Calculated properties

- Ga$_{3}$Si$_{2}$HSe$_{3}$ (P-3m1): G0W0 from r²SCAN (with r²SCAN's spin-orbit coupling added) computed E$_{g}$^dir (G0W0+SOC) 2.37 eV, smallest vertical gap minus band gap by single-shot GW including spin-orbit effects 0.00 eV
- LiBeP (lithium beryllium phosphide) (F-43m): G0W0 from r²SCAN computed E$_{g}$^dir (G0W0+SOC) 3.99 eV, smallest vertical gap minus band gap by single-shot GW including spin-orbit effects 1.83 eV
- CsIO$_{3}$ (I-43m): G0W0 from r²SCAN (with r²SCAN's spin-orbit coupling added) computed E$_{g}$^dir (G0W0+SOC) 5.11 eV, smallest vertical gap minus band gap by single-shot GW including spin-orbit effects 0.00 eV
- CsGaSe$_{2}$-mC16: G0W0 from r²SCAN (with r²SCAN's spin-orbit coupling added) computed E$_{g}$^dir (G0W0+SOC) 4.39 eV, smallest vertical gap minus band gap by single-shot GW including spin-orbit effects 0.04 eV
- Ba$_{2}$H$_{3}$I (P-3m1): G0W0 from r²SCAN (with r²SCAN's spin-orbit coupling added) computed E$_{g}$^dir (G0W0+SOC) 4.46 eV, smallest vertical gap minus band gap by single-shot GW including spin-orbit effects 0.44 eV
- Bi$_{4}$Ti$_{3}$O$_{12}$ (bismuth titanium oxide) (R3): G0W0 from r²SCAN (with r²SCAN's spin-orbit coupling added) computed E$_{g}$^dir (G0W0+SOC) 4.05 eV, smallest vertical gap minus band gap by single-shot GW including spin-orbit effects 0.12 eV
- Cs$_{2}$NbOCl$_{5}$ (I4mm): G0W0 from r²SCAN (with r²SCAN's spin-orbit coupling added) computed E$_{g}$^dir (G0W0+SOC) 4.82 eV, smallest vertical gap minus band gap by single-shot GW including spin-orbit effects 0.06 eV
- NaIO$_{3}$ (R3c): G0W0 from r²SCAN (with r²SCAN's spin-orbit coupling added) computed E$_{g}$^dir (G0W0+SOC) 4.89 eV, smallest vertical gap minus band gap by single-shot GW including spin-orbit effects 0.00 eV